Calculations on Be₂SnSiAs₄ (I-4, tetragonal) (-1.6% biaxial strain in the (110) plane) with HSE06 yield a lowest zone-centre optic mode frequency (negative when imaginary) of 98.70 cm^-1.

With PBEsol, we obtain for Zr₃Co (Cmcm, orthorhombic) a lowest zone-centre optic mode frequency (negative when imaginary) of 82.57 cm^-1.

Calculations on BAl₃N₂As₂ (P3m1, trigonal) with PBEsol yield a lowest zone-centre optic mode frequency (negative when imaginary) of -325.3 cm^-1.

Calculations on SmTlSe2 (R-3m) with SevenNet-l3i5 (machine-learned potential) yield a lowest zone-centre optic mode frequency (negative when imaginary) of 37.63 cm^-1.

Calculations on MnSiO3 (R-3) with HSE06 yield a lowest zone-centre optic mode frequency (negative when imaginary) of 174.2 cm^-1.

With PBEsol, we obtain for ZnLaSn (P4/nmm, tetragonal) a lowest zone-centre optic mode frequency (negative when imaginary) of 70.09 cm^-1, a 300 K lattice-scattering resistivity in the basal plane of 33.05 μΩ-cm, a c-axis electron-phonon resistivity at 300 K of 62.08 μΩ-cm, a λe-ph of 0.399 and an electron mean free path (EMFP) at 300 K of 5.276 nm.

With r2SCAN, we obtain for Rb₂TeO₃ (P321, trigonal) (-0.75% biaxial strain in the (0001) plane) a lowest zone-centre optic mode frequency (negative when imaginary) of 61.53 cm^-1.

Calculations on ScAsO₄ (I4₁/a, tetragonal) with MACE-MPA-0 (machine-learned potential) yield a lowest zone-centre optic mode frequency (negative when imaginary) of 162.7 cm^-1.

Calculations on K₂TlCl₃ (Immm, orthorhombic) with r2SCAN yield a lowest zone-centre optic mode frequency (negative when imaginary) of 45.72 cm^-1.

With HSEsol, we obtain for chi-WCo₃ (-3% biaxial strain in the (0001) plane) (remark: doubtful) a lowest zone-centre optic mode frequency (negative when imaginary) of 119.8 cm^-1.

Calculations on KCuS (Cmcm) with PBEsol yield a lowest zone-centre optic mode frequency (negative when imaginary) of 62.46 cm^-1, a κl,avg (300 K) of 4.811 W/mK, a κph(300 K) perpendicular to the c axis of 6.111 W/mK, a lattice thermal conductivity in the c direction at 300 K of 2.210 W/mK and a mean κ_lat of the monoisotopic crystal at T = 300 K of 4.950 W/mK.

With HSE06, we obtain for Ni₃AgN (Pm-3m, cubic) (+1.5% biaxial strain in the (001) plane) a lowest zone-centre optic mode frequency (negative when imaginary) of 142.3 cm^-1.

With MACE-MPA-0 (machine-learned potential), we obtain for Ta₂V₃Cr (R-3m, rhombohedral) (on the lattice of Zr2V3Cr) (remark: doubtful: it relaxed to a cell whose proportions differ from the given one's by over 8%) a lowest zone-centre optic mode frequency (negative when imaginary) of 104.4 cm^-1.

With r2SCAN, we obtain for LiYS₂ (R-3m, rhombohedral) a lowest zone-centre optic mode frequency (negative when imaginary) of 141.2 cm^-1, an orientationally averaged electronic relative permittivity εr,∞ of 5.309, a direction-averaged n(0) of 2.304 and an extraordinary minus ordinary refractive index of -0.197.

Calculations on HfAgCu (I4mm, tetragonal) with BEEF-vdW yield a lowest zone-centre optic mode frequency (negative when imaginary) of 123.8 cm^-1.

With r2SCAN, we obtain for beta-MoGe₂ (I4/mmm, tetragonal) (-3.6% uniaxial strain along [100]) a lowest zone-centre optic mode frequency (negative when imaginary) of 192.8 cm^-1.